HSE06 gives Re on Al's site in InAl3As4 in P-43m (an ordered alloy) a shortest Re–As separation, defect charge -1 of 2.42 Å and a rhenium displacement from the lattice site in the -1 charge state of 0.06 Å.